pilsenite (Bi4Te3) by r2SCAN+rVV10, Reuss's bound at 300 K -> r2SCAN Reuss-averaged bulk modulus at 300 K 29.7 GPa
Ba3SrCa2W2O12 (Pm) by DFT-HSE06 -> calculated bandgap 4.4 eV
ScBiS3 (Pnma) by DFT-r2SCAN -> volume 24 Å³ per atom
Mn2Gd2C3 (C2/m) by DFT-r2SCAN (remark: the magnetic order is undecided) -> site magnetic moment (max.) 6.97 μB, μ0M 0.00 T, magnitude of the spin polarization at the Fermi level 0.00 %, energy gain of the FM state over the most stable alternative spin configuration -54 meV per magnetic atom
beta-SnS by rev-vdW-DF2 -> heat of formation -0.5 eV per atom [experimental value: SnS (Pnma): formation enthalpy = -100 kJ/mol (298 K)]
SnRh2Ba2 (Immm) by r2SCAN+rVV10 -> B0 56 GPa
NaY(SeO3)2 (R3) by r2SCAN+rVV10 -> net spin moment 0.0 μ_B/atom
Sc5O (C2/c), (100) surface by DFT-r2SCAN -> surface energy per unit area 1.2 J/m²
Ag2Pd5Nb (I4/mmm) by isotropic Eliashberg theory in r2SCAN -> superconducting critical temperature Tc (isotropic Migdal–Eliashberg, r2SCAN) 0.0 K
NaInNbP3O12 (R3c) by DFT-r2SCAN -> heat of formation -2.5 eV per atom
GeSi2O6 (C2) by DFT-r2SCAN -> direction-averaged CLTE at 300 K (full QHA with r2SCAN) 7.8 ppm/°C, fraction of the positive contribution to thermal expansion canceled by modes with negative Grüneisen parameters at 300 K (r2SCAN) 3 %
L13 CuPt3 by DFT-r2SCAN -> volume 14 Å³ per atom
SrNb4VO12 (P1) by r2SCAN+U (remark: without scattering by spins) -> κL along a at 300 K (BTE, r2SCAN+U) 4.06 W/m·K, r2SCAN+U phonon thermal conductivity in the b direction at 300 K from the Boltzmann transport equation 3.61 W/m·K, κL along c at 300 K (r2SCAN+U, phonon BTE) 2.61 W/m·K, largest principal value of the r2SCAN+U BTE lattice thermal conductivity tensor at 300 K 4.07 W/m·K, κl,avg (300 K, isotopically pure, BTE, r²SCAN+U) 3.43 W/m·K
CuMnSb2 (P-3m1), (11-22) face by DFT-r2SCAN -> surface energy per unit area 0.7 J/m²
AlHoO3 (Pnma), (121) face by DFT-r2SCAN -> surface energy per unit area 1.7 J/m²
Y2Ir3Si (R-3m) by linear response in r2SCAN -> electron-phonon interaction constant λ 0.62
Zn2La4O (I4/mmm), (001) face by r2SCAN+rVV10 -> vacuum work function 2.2 eV
LiSi2N3 (Cmc21) by strained cells' levels (r2SCAN, without spin-orbit coupling) -> valence-band deformation potential 3.0 eV
AgAl3As2Se2 (P-4m2) by DFT-HSE06 -> lattice thermal conductivity along the a axis at 300 K from the Boltzmann transport equation with HSE06 4.14 W/m·K, HSE06 phonon thermal conductivity in the b direction at 300 K from Boltzmann transport theory 4.14 W/m·K, κL along c at 300 K (HSE06, phonon BTE) 1.36 W/m·K, mean free path above which phonons carry half of the heat at 300 K (Boltzmann transport, HSE06) 16.9 nm, mean lattice contribution to the thermal conductivity at 300 K with all elements monoisotopic (Boltzmann equation, HSE06) 3.23 W/m·K, τ_4ph⁻¹/τ_tot⁻¹ for heat-carrying phonons at T = 300 K (HSE06, Boltzmann equation) 21.4 %
RhV (Cmmm), (111) face by DFT-r2SCAN -> vacuum work function 4.2 eV
Zr2Fe2Ca3SiO12 (I4_1/acd) by DFT-r2SCAN -> net spin moment 0.0 μ_B/atom
ordered Bi2Se2.5S0.5 (C2/m) by DFT-HSE06 -> calculated smallest valence-to-conduction band separation at the same k-point 0.76 eV
Ni8Rh3 (C2/m), (113) surface by DFT-r2SCAN -> surface energy per unit area 2.0 J/m²
Mn2GaGe (P21) by DFT-r2SCAN -> B0 80 GPa